Calculated properties

Task: estimate the GGA-PBEsol result for HfZr2Ru3 (P4/mmm).
Answer: elastic modulus C33 369.3 GPa, elastic modulus C44 73.19 GPa, orientationally averaged unscreened plasma frequency 4.672 eV, intraband plasma frequency ω_p (E ∥ ab) 4.781 eV, Drude plasma energy ħω_p along the c axis 4.444 eV and direction-averaged ρλ 17.46 10⁻¹⁶ Ω m²

Task: estimate the GGA-PBEsol result for rhombohedral Mg6CdO7 (R-3m, No. 166).
Answer: elastic modulus C33 332.3 GPa, elastic modulus C44 93.01 GPa, polycrystalline Poisson's ratio ν (Hill average) 0.227, longitudinal sound velocity v_l (polycrystalline) 8.165 km s⁻¹, polycrystalline shear wave velocity 4.851 km s⁻¹ and elastic-constant Debye temperature T_D 745.9 K

Task: estimate the vdW-DF-cx result for tetragonal CuScCl4 (I-4, No. 82).
Answer: elastic modulus C33 19.61 GPa, elastic modulus C44 9.77 GPa, polycrystalline Poisson's ratio ν (Hill average) 0.293, longitudinal sound velocity v_l (polycrystalline) 2.759 km s⁻¹, polycrystalline shear wave velocity 1.492 km s⁻¹ and elastic-constant Debye temperature T_D 170.3 K

Q: What does GGA-PBEsol give for trigonal AlSc2In3N6 (P3m1, No. 156)?
A: The elastic modulus C33 is 392.5 GPa, the elastic modulus C44 is 100.9 GPa, the polycrystalline Poisson's ratio ν (Hill average) is 0.259, the longitudinal sound velocity v_l (polycrystalline) is 7.309 km s⁻¹, the polycrystalline shear wave velocity is 4.166 km s⁻¹ and the elastic-constant Debye temperature T_D is 612.7 K.

Q: What does GGA-PBEsol give for hexagonal Zr3CuGa5 (P-62m, No. 189)?
A: The elastic modulus C33 is 188.7 GPa, the elastic modulus C44 is 80.12 GPa, the polycrystalline Poisson's ratio ν (Hill average) is 0.308, the longitudinal sound velocity v_l (polycrystalline) is 5.062 km s⁻¹, the polycrystalline shear wave velocity is 2.666 km s⁻¹ and the elastic-constant Debye temperature T_D is 347.1 K.

Q: What does PBEsol+U give for trigonal SrCrF6 (P312, No. 149)?
A: The elastic modulus C33 is 73.80 GPa, the elastic modulus C44 is 30.65 GPa, the maximum spin magnetic moment on a single atom is 1.760 Bohr magnetons, the polycrystalline Poisson's ratio ν (Hill average) is 0.345, the longitudinal sound velocity v_l (polycrystalline) is 3.961 km s⁻¹ and the polycrystalline shear wave velocity is 1.928 km s⁻¹.

Q: What does GGA-PBEsol give for HfNbRh6 (P4/mmm)?
A: The elastic modulus C33 is 407.3 GPa, the elastic modulus C44 is 187.5 GPa, the polycrystalline Poisson's ratio ν (Hill average) is 0.264, the longitudinal sound velocity v_l (polycrystalline) is 6.019 km s⁻¹, the polycrystalline shear wave velocity is 3.410 km s⁻¹ and the elastic-constant Debye temperature T_D is 463.2 K.

Q: What does GGA-PBEsol give for trigonal RaP2O6 (P-31m, No. 162)?
A: The elastic modulus C33 is 235.5 GPa, the elastic modulus C44 is 46.94 GPa, the polycrystalline Poisson's ratio ν (Hill average) is 0.273, the longitudinal sound velocity v_l (polycrystalline) is 6.456 km s⁻¹, the polycrystalline shear wave velocity is 3.607 km s⁻¹ and the elastic-constant Debye temperature T_D is 520.3 K.

Q: What does GGA-PBEsol give for Ta3MoZn2C2 (P3m1)?
A: The elastic modulus C33 is 286.9 GPa, the elastic modulus C44 is 124.1 GPa, the polycrystalline Poisson's ratio ν (Hill average) is 0.249, the longitudinal sound velocity v_l (polycrystalline) is 5.434 km s⁻¹, the polycrystalline shear wave velocity is 3.143 km s⁻¹ and the elastic-constant Debye temperature T_D is 433.2 K.

Q: What does r²SCAN give for V4Cr (I4/m)?
A: The elastic modulus C33 is 320.1 GPa, the elastic modulus C44 is 12.06 GPa, the polycrystalline Poisson's ratio ν (Hill average) is 0.424, the longitudinal sound velocity v_l (polycrystalline) is 6.155 km s⁻¹, the polycrystalline shear wave velocity is 2.237 km s⁻¹ and the elastic-constant Debye temperature T_D is 323.2 K.

Task: estimate the GGA-PBEsol result for trigonal RbCdYBr6 (P312, No. 149).
Answer: elastic modulus C33 10.16 GPa, elastic modulus C44 5.09 GPa, polycrystalline Poisson's ratio ν (Hill average) 0.332, longitudinal sound velocity v_l (polycrystalline) 2.188 km s⁻¹, polycrystalline shear wave velocity 1.097 km s⁻¹ and elastic-constant Debye temperature T_D 109.8 K

Task: estimate the GGA-PBEsol result for TiV2C2 (R-3m).
Answer: elastic modulus C33 469.6 GPa, elastic modulus C44 113.6 GPa, polycrystalline Poisson's ratio ν (Hill average) 0.253, longitudinal sound velocity v_l (polycrystalline) 8.757 km s⁻¹, polycrystalline shear wave velocity 5.034 km s⁻¹ and elastic-constant Debye temperature T_D 763.8 K

Task: estimate the HSE03 result for trigonal CaPd2AgZn2 (P-3m1, No. 164).
Answer: elastic modulus C33 67.38 GPa, elastic modulus C44 22.90 GPa, polycrystalline Poisson's ratio ν (Hill average) 0.337, longitudinal sound velocity v_l (polycrystalline) 3.680 km s⁻¹, polycrystalline shear wave velocity 1.826 km s⁻¹ and elastic-constant Debye temperature T_D 230.2 K

Q: What does r²SCAN give for tetragonal ordered FeSi0.5Ge0.5 (P4/mmm, No. 123)?
A: The elastic modulus C33 is 443.0 GPa, the elastic modulus C44 is 58.70 GPa, the polycrystalline Poisson's ratio ν (Hill average) is 0.336, the longitudinal sound velocity v_l (polycrystalline) is 6.622 km s⁻¹, the polycrystalline shear wave velocity is 3.288 km s⁻¹ and the elastic-constant Debye temperature T_D is 495.4 K.

Task: estimate the GGA-PBEsol result for tetragonal CuHg2AlS4 (I-42m, No. 121).
Answer: elastic modulus C33 94.77 GPa, elastic modulus C44 29.91 GPa, polycrystalline Poisson's ratio ν (Hill average) 0.360, longitudinal sound velocity v_l (polycrystalline) 4.138 km s⁻¹, polycrystalline shear wave velocity 1.935 km s⁻¹ and elastic-constant Debye temperature T_D 233.6 K

Q: What does GGA-PBEsol give for tetragonal Ni5InTe (P4/mmm, No. 123)?
A: The elastic modulus C33 is 209.8 GPa, the elastic modulus C44 is 66.53 GPa, the polycrystalline Poisson's ratio ν (Hill average) is 0.364, the longitudinal sound velocity v_l (polycrystalline) is 4.908 km s⁻¹, the polycrystalline shear wave velocity is 2.272 km s⁻¹ and the elastic-constant Debye temperature T_D is 318.0 K.

Q: What does GGA-PBEsol give for SrPdIrGe2 (I-4m2)?
A: The elastic modulus C33 is 121.2 GPa, the elastic modulus C44 is 59.39 GPa, the orientationally averaged unscreened plasma frequency is 4.145 eV, the intraband plasma frequency ω_p (E ∥ ab) is 4.068 eV, the Drude plasma energy ħω_p along the c axis is 4.295 eV and the direction-averaged ρλ is 14.20 10⁻¹⁶ Ω m².

Q: What does GGA-PBEsol give for rhombohedral CsNaS (R-3m, No. 166)?
A: The elastic modulus C33 is 13.14 GPa, the elastic modulus C44 is 11.62 GPa, the polycrystalline Poisson's ratio ν (Hill average) is 0.292, the longitudinal sound velocity v_l (polycrystalline) is 2.707 km s⁻¹, the polycrystalline shear wave velocity is 1.468 km s⁻¹ and the elastic-constant Debye temperature T_D is 151.4 K.

Task: estimate the GGA-PBEsol result for tetragonal TaWO4 (P-42_1m, No. 113).
Answer: elastic modulus C33 390.9 GPa, elastic modulus C44 117.5 GPa, polycrystalline Poisson's ratio ν (Hill average) 0.309, longitudinal sound velocity v_l (polycrystalline) 6.507 km s⁻¹, polycrystalline shear wave velocity 3.419 km s⁻¹ and elastic-constant Debye temperature T_D 506.4 K

Task: estimate the PBE0 result for rhombohedral SrRuHgH6 (R3m, No. 160).
Answer: elastic modulus C33 48.58 GPa, elastic modulus C44 10.48 GPa, polycrystalline Poisson's ratio ν (Hill average) 0.300, longitudinal sound velocity v_l (polycrystalline) 3.283 km s⁻¹, polycrystalline shear wave velocity 1.756 km s⁻¹ and elastic-constant Debye temperature T_D 259.5 K

Q: What does GGA-PBEsol give for TaNbMo6 (P4/mmm)?
A: The elastic modulus C33 is 466.8 GPa, the elastic modulus C44 is 92.22 GPa, the polycrystalline Poisson's ratio ν (Hill average) is 0.308, the longitudinal sound velocity v_l (polycrystalline) is 6.077 km s⁻¹, the polycrystalline shear wave velocity is 3.199 km s⁻¹ and the elastic-constant Debye temperature T_D is 424.4 K.

Task: estimate the HSE result for trigonal Co2GaGe2 (P-3m1, No. 164).
Answer: elastic modulus C33 394.7 GPa, elastic modulus C44 56.14 GPa, polycrystalline Poisson's ratio ν (Hill average) 0.328, longitudinal sound velocity v_l (polycrystalline) 5.369 km s⁻¹, polycrystalline shear wave velocity 2.720 km s⁻¹ and elastic-constant Debye temperature T_D 383.1 K

Task: estimate the HSEsol result for tetragonal NbTi2AlB (P4/mmm, No. 123).
Answer: elastic modulus C33 385.1 GPa, elastic modulus C44 81.32 GPa, polycrystalline Poisson's ratio ν (Hill average) 0.229, longitudinal sound velocity v_l (polycrystalline) 7.912 km s⁻¹, polycrystalline shear wave velocity 4.690 km s⁻¹ and elastic-constant Debye temperature T_D 623.8 K

Q: What does HSE give for trigonal Hf2TaC3 (P-3m1, No. 164)?
A: The elastic modulus C33 is 564.7 GPa, the elastic modulus C44 is 235.9 GPa, the polycrystalline Poisson's ratio ν (Hill average) is 0.184, the longitudinal sound velocity v_l (polycrystalline) is 6.615 km s⁻¹, the polycrystalline shear wave velocity is 4.115 km s⁻¹ and the elastic-constant Debye temperature T_D is 590.9 K.

Task: estimate the BEEF-vdW result for tetragonal Ge3Si2C (I-4m2, No. 119).
Answer: elastic modulus C33 158.4 GPa, elastic modulus C44 76.22 GPa, polycrystalline Poisson's ratio ν (Hill average) 0.201, H_V (empirical estimate) 9.705 GPa, longitudinal sound velocity v_l (polycrystalline) 6.362 km s⁻¹ and polycrystalline shear wave velocity 3.892 km s⁻¹

Q: What does HSE give for Ni2AlSi2 (P-3m1)?
A: The elastic modulus C33 is 331.0 GPa, the elastic modulus C44 is 50.95 GPa, the polycrystalline Poisson's ratio ν (Hill average) is 0.328, the longitudinal sound velocity v_l (polycrystalline) is 6.931 km s⁻¹, the polycrystalline shear wave velocity is 3.505 km s⁻¹ and the elastic-constant Debye temperature T_D is 504.3 K.

Q: What does BEEF-vdW give for Ti3Ir2NiAl3 (P-62m)?
A: The elastic modulus C33 is 243.4 GPa, the elastic modulus C44 is 97.50 GPa, the polycrystalline Poisson's ratio ν (Hill average) is 0.284, the longitudinal sound velocity v_l (polycrystalline) is 5.833 km s⁻¹, the polycrystalline shear wave velocity is 3.201 km s⁻¹ and the elastic-constant Debye temperature T_D is 431.1 K.

Task: estimate the GGA-PBEsol result for rhombohedral HfSi6C2Ge5 (R3m, No. 160).
Answer: elastic modulus C33 187.6 GPa, elastic modulus C44 31.29 GPa, polycrystalline Poisson's ratio ν (Hill average) 0.314, longitudinal sound velocity v_l (polycrystalline) 5.659 km s⁻¹, polycrystalline shear wave velocity 2.945 km s⁻¹ and elastic-constant Debye temperature T_D 370.2 K

Q: What does GGA-PBEsol give for tetragonal MgIn2S4 (I-4, No. 82)?
A: The elastic modulus C33 is 45.25 GPa, the elastic modulus C44 is 24.00 GPa, the maximum phonon frequency at Γ (simulation cell) is 348.6 cm⁻¹, the polycrystalline Poisson's ratio ν (Hill average) is 0.278, the longitudinal sound velocity v_l (polycrystalline) is 3.713 km s⁻¹ and the polycrystalline shear wave velocity is 2.061 km s⁻¹.

Task: estimate the r²SCAN result for rhombohedral TiAlH6 (R-3, No. 148) (remark: doubtful: it relaxed to a cell whose proportions differ from the given one's by over 8%).
Answer: elastic modulus C33 129.6 GPa, elastic modulus C44 43.33 GPa, polycrystalline Poisson's ratio ν (Hill average) 0.227, longitudinal sound velocity v_l (polycrystalline) 5.816 km s⁻¹, polycrystalline shear wave velocity 3.455 km s⁻¹ and elastic-constant Debye temperature T_D 564.5 K

Task: estimate the HSE result for rhombohedral TaV2C2 (R-3m, No. 166).
Answer: elastic modulus C33 480.7 GPa, elastic modulus C44 107.4 GPa, polycrystalline Poisson's ratio ν (Hill average) 0.271, longitudinal sound velocity v_l (polycrystalline) 7.082 km s⁻¹, polycrystalline shear wave velocity 3.968 km s⁻¹ and elastic-constant Debye temperature T_D 593.7 K

Q: What does SOGGA11 give for K2RhO2F (P-3m1)?
A: The elastic modulus C33 is 110.7 GPa, the elastic modulus C44 is 23.49 GPa, the polycrystalline Poisson's ratio ν (Hill average) is 0.242, the longitudinal sound velocity v_l (polycrystalline) is 5.130 km s⁻¹, the polycrystalline shear wave velocity is 2.993 km s⁻¹ and the elastic-constant Debye temperature T_D is 395.5 K.